We ran PET-OMat-S (machine-learned potential) on Zr2InN (P63/mmc) (remark: without LO-TO splitting) and found that its highest zone-center phonon is 497 cm-1.
When ZnIrSr (P-6m2) is calculated with HSE06 (remark: without LO-TO splitting), the highest zone-center phonon is 226 cm-1.